[r2SCAN on r2SCAN+rVV10 geometries] β-Si3N4(0001) with 6.0 NH2 and 6.0 NH per nm², surface N atom (bonded to 2 Si, and to Hf of the adsorbate; 1.5 Å below the adsorbate-free surface's top heavy atom) beside the adsorbed product of the step N-HfCl2(NH2)* + NH3 → N-HfCl(NH2)2* + HCl (earlier: HfCl4 binds at N-H and loses Cl as HCl, then NH3 replaces the grafted group's Cl with NH2, releasing HCl), coverage 0.67 per nm² (remark: the product may have lower forms): Bader charge of N (ground state) = -2.16 e, Bader charge of N (with the core hole, counting its charge) = -1.64 e